Computed values

We ran r2SCAN+U on 1:2 ordered perovskite barium cobalt tantalate and found that its average on-site IFC (Ba) is 112 N/m, its average on-site IFC (Co) is 144 N/m, its average on-site IFC (Ta) is 500 N/m and its average on-site IFC (O) is 184 N/m. We ran r2SCAN + SOC on electrons in ZnWO<sub>4</sub> (zinc tungstate) (space group C2/c) and found that its Seebeck coefficient at 900 K and a carrier concentration of 1e+18 cm⁻³ is -800 μV K⁻¹, its Seebeck coefficient at 900 K and a carrier concentration of 1e+19 cm⁻³ is -601 μV K⁻¹, its Seebeck coefficient at 900 K and a carrier concentration of 1e+20 cm⁻³ is -403 μV K⁻¹ and its Seebeck coefficient at 900 K and a carrier concentration of 1e+21 cm⁻³ is -206 μV K⁻¹. We ran r2SCAN+rVV10 on Cs2S3 (space group Cmc21) and found that its average on-site IFC (Cs) is 33 N/m and its average on-site IFC (S) is 118 N/m. We ran DFT-r2SCAN on ZnMnGa<sub>4</sub>S<sub>8</sub> (space group C2) (300 K) and found that its lattice thermal conductivity is 11 W/m-K, its isotope-pure lattice thermal conductivity (LTC) is 11 W/m-K, its κ<sub>lat</sub> (grain size 100 nm) is 4.8 W/m-K, its phonon thermal diffusivity is 6.3 mm²/s, its volumetric heat capacity at constant volume is 1.73 MJ/(m³ K) and its C<sub>v</sub>-weighted anharmonic phonon linewidth as % of frequency is 0.96.